[PBE+D3(BJ)] Al3B3N5P (P3m1): hole conductivity effective mass (directional harmonic mean) = 0.509 m_e, single-crystal elastic constant C11 = 333.1 GPa, single-crystal elastic constant C12 = 238.3 GPa, single-crystal elastic constant C13 = -15.42 GPa, single-crystal elastic constant C33 = 18.56 GPa
[GLLB-SC] TaNbO5 (P2/m) (remark: doubtful): hole conductivity effective mass (directional harmonic mean) = 6.121 m_e
[DFT (LDA)] KLi2BN2 (I4/mmm, tetragonal): hole conductivity effective mass (directional harmonic mean) = 1.208 m_e, GH = 31.91 GPa, E_VRH = 82.58 GPa, single-crystal elastic constant C11 = 112.4 GPa, single-crystal elastic constant C12 = 51.68 GPa
[PBE+D3(BJ)] Janus SnSSe, +3.6% uniaxial strain along [11-20]: hole conductivity effective mass (directional harmonic mean) = 0.598 m_e, energy relative to the unstrained structure = 8.940 meV/atom, uniaxial stress σ (positive in tension) = 3.149 GPa
[DFT (PBEsol)] Ge2ScSbTe5 (Cm, monoclinic) (remark: doubtful: the gap is so narrow that the bands may be inverted): hole conductivity effective mass (directional harmonic mean) = 0.143 m_e
[GLLB-SC] Cs2LiBiBr6 (Fm-3m, cubic), -0.5% uniaxial strain along [111]: hole conductivity effective mass (directional harmonic mean) = 1.549 m_e
[DFT (PBE)] HfTiI8 (P2): hole conductivity effective mass (directional harmonic mean) = 0.578 m_e
[rev-vdW-DF2] GaSc3O6 (R3, rhombohedral), +2% biaxial strain in the (0001) plane, other dimensions held: hole conductivity effective mass (directional harmonic mean) = 1.227 m_e